First-principles data

Task: estimate the PBE0-1/3 result for ordered Zn0.6Cd0.4S0.4Te0.6 (space group Cm).
Answer: maximum phonon frequency at Γ (simulation cell) 299.2 cm^-1